RuOF4 adsorbed on H-precovered Ru(0001) with 11.8 H atoms per nm², periodic surface cell of 1.02 square nanometres / rev-vdW-DF2 / net Bader charge of the adsorbate: -1.62 e / work function change upon adsorption, ΔΦ: 1.26 eV / highest harmonic wavenumber of the adsorbate: 603 cm⁻¹
Ge vacancy near the Al2O3/Ge(001) interface, depth 3.3 Å into Ge measured from interface 1, the upper Ge(001) face facing Al2O3, site bonded to 4 Ge, Fermi energy at the Ge VBM, μ_Ge referenced to Ge / HISS (remark: one site in one model; the defect moves or rebonds away from this site; its rebonding leaves an atom further out short of a bond; a charge may be bound only by the small cell; not checked against measurements) / E_form(q = -1): 2.90 eV
interstitial H near the interfaces of the Si(001)/SiO2/ZrO2 stack, 0.3 Å into amorphous SiO2 from interface 4 (lower Si(001)/SiO2 interface), bonded to 1 O at charge +1 and to 1 Si at charge -1 / HSE (remark: one site in one model; one charge is only metastable; its depth differs with its charge; this method missed its lab check; includes rebonding) / total mass-weighted displacement, +1/0: 6.7 amu^½ Å
Al3Lu [Pm-3m, #221], vacancy–carbon defect pair (V_Al–C_i) / LAK + defect scattering theory (remark: not checked against measurements) / Δρ0/c in the dilute limit: 18.9 μΩ cm per at.%
hydroxylated monoclinic ZrO2(-111) surface (4.5 bridging OH/nm²), O atom (bonded to H and C, and to Zr of the surface; donating an H bond to O) of intact adsorbed BuOH, θ = 0.75 nm⁻² / PBEsol ΔSCF on r²SCAN+rVV10 geometries (remark: not checked against measurements; a bond of the surface opens) / core-level O 1s binding-energy shift (relative to O bonded to H and C in gaseous BuOH): -1.53 eV
dissociation step Al(C2H5)3(ad) → Al(C2H5)2(ad) + C2H5(ad) on Al/Co-terminated CoAl(110) precovered with 17.6 × 10¹⁴ Co atoms/cm², periodic surface cell of 0.91 square nanometres / harmonic transition-state theory on r²SCAN+rVV10//rev-vdW-DF2 (remark: the same calculation in rev-vdW-DF2 missed its lab check on clean surfaces' barriers; the barrier may be far too high, as the path may not begin at the reactant's lowest pose; the energy of spin polarization is rev-vdW-DF2's; the barrier may be far too high, as the top wasn't joined to the reactant; the barrier may be too low, as DFT didn't follow the whole path; no saddle, as the path falls straight to the products; the slab's lower magnetic state isn't used; may be too fast, as any rise to the separated fragments isn't counted) / log10 of the fraction of gas-phase collisions with the surface that lead to reaction at 300 °C: 0.0
amorphous Si3N4 surface bearing 4.3 fluorine atoms and 4.3 NH groups per square nanometer, etch step (*N)2(*NH)SiF + HF(g) + NH3(g) → (*N)(*NH)SiF2 + *NH + NH3(g) (HF breaking the Si-N back bond (to *N), with NH3 as the proton's relay), reacting Si: initial d(Si-F) = 1.59 Å, d(Si-N) = 1.69, 1.80, 1.84 Å, 1.84 Å bond broken, 1.16 nm² supercell / RPBE//r²SCAN+rVV10 (remark: not checked against measurements; its edge-sharing tetrahedra may be unusually reactive; one patch of a glass that a learned potential made; one site of one small amorphous model; the surface is metastable, as it has a lower form) / overall reaction energy (isolated reactants to isolated products): -1.71 eV / energy change on forming the adsorbed products from the separated reactants: -1.77 eV / desorption energy E_des of the volatile product: 0.06 eV
bare monoclinic HfO2(-111), N atom (bonded to 2 C and Zr, and to Hf of the surface; one of 2 alike) of intact adsorbed Zr(NMe2)4, coverage 0.76 per nm² / HSE06 ΔSCF on r²SCAN+rVV10 geometries (remark: not checked against measurements) / N 1s binding energy shift with respect to N bound to 2 C and one Zr in gas-phase TDMAZr: 0.01 eV
decomposition of adsorbed Al(CH3)3 to adsorbed Al(CH3)2 and adsorbed CH3 on Mo(110) with 6.2 preadsorbed O atoms per nm², periodic surface cell of 1.12 square nanometres / optB88-vdW//rev-vdW-DF2 (remark: the same calculation in rev-vdW-DF2 missed its lab check on clean surfaces' barriers; an adsorbed state may be short-lived) / activation barrier relative to the adsorbed reactant: 0.05 eV
bilayer of α-In2Se3-type Al2Te3 (fourfold side up) on α-In2Se3-type Al2Te3 (fourfold side down) sliding from AbBcA BcAaB to AbBcA CaBbC stacking, stacking sequence read from the bottom up, capital letters denote anions / rev-vdW-DF2 (remark: not checked against measurements) / lattice constant (fixed at the monolayer value): 4.094 Å
amorphous form of Ga2O3, O atom (bonded to 2 Ga; to 3 Ga without the defect; 3.12 Å from the defect) at an O vacancy holding one H (charge +1; as H on metal; the missing O was bonded to 3 Ga; nearest metals Ga at 1.9 Å, Ga at 2.2 Å, Ga at 2.2 Å, Ga at 3.2 Å and Ga at 3.4 Å) / HSE06 on r²SCAN geometries (remark: such values missed their lab check; a learned potential made the glass) / C_Q(¹⁷O): -5.05 MHz
P63mc 4H-SiC with 2.78% Pb occupancy of the C sublattice (1.3×10²¹ cm⁻³), periodic supercell, dopant charge state q = 0, h site next to 4 Si, undoped r2SCAN cell parameters, site point group 3m, SOC not included / r²SCAN (remark: the same calculation in HSE06 missed its lab check; another form is close in energy, and other methods may prefer it; other states lie between the host-like edges) / computed doping-induced change in the separation of the host-like conduction and valence band edges: 0.148 eV
interstitial O in amorphous InGaZnO4 (cooled at 270 K/ps), mean over sites / HISS + transition-state theory with r²SCAN prefactors (remark: a learned potential made the glass; not checked against measurements; it may sooner change its charge at most sites; a lower hop is often missed) / log10 Γ for the lowest-barrier hop of the O–O bond onto a different pair of O, Γ in s⁻¹, q = 0, 100 °C: -10.8 / log10 Γ for the lowest-barrier hop of the O–O bond onto a different pair of O, Γ in s⁻¹, q = 0, 250 °C: -3.9 / log10 Γ for the lowest-barrier hop of the O–O bond onto a different pair of O, Γ in s⁻¹, q = 0, 400 °C: -0.1
AlSb [F-43m], Gd on Al's site / G₀W₀@r²SCAN + r²SCAN+rVV10 relaxation energies (remark: spin-orbit coupling matters here, and is left out; a charge may not be stable; not converged with the cell's size; not checked against measurements; 4f levels left out) / acceptor level (0/−) above Ev: 1.90 eV
exit-channel complex of the gas-phase WH2Cl4 + SiH4 → WH3Cl3 + SiH3Cl ligand exchange, spin-zero state / ωB97X-D3(BJ) (ωB97X-V for some structures) / entropy change from the isolated reactants at 298 K and 1 bar: -107.2 J/(mol K)
SiO2/4H-SiC stack with (0001) and (000-1) interfaces (model 3), Si atom (bonded to 4 C at 1.87 to 1.90 Å; 5.8 Å from the defect's centre; 6.4 Å into the 4H-SiC from the interface at the C face (000-1) of 4H-SiC) at interstitial H (charge +1; 4.5 Å into the 4H-SiC from the interface at the Si face (0001) of 4H-SiC) in a stack / PBEsol ΔSCF on HSE06 geometries (remark: atoms' shifts narrowly missed their lab check; one small model of the interface; the frozen core made Si's shifts 12% too large in test molecules) / change in the same atom's Si 2p binding energy on introducing the defect: 0.25 eV / initial-state contribution to the Si 2p core-level shift relative to the same atom without the defect: 0.26 eV / contribution of final-state screening to the silicon 2p XPS shift compared with the same atom without the defect: -0.01 eV